Simulation summary

Task: estimate the DD-r²SCANH with spin-orbit coupling result for AgGaO2 [Pna21].
Answer: theoretical band gap 2.4 eV
In experiments on AgGaO2 (Pna21), the band gap is 2.18 eV (β, cristobalite structure).

Task: estimate the HSE06 result for KBa2Bi5O12 [P1, no. 1].
Answer: theoretical band gap 0.9 eV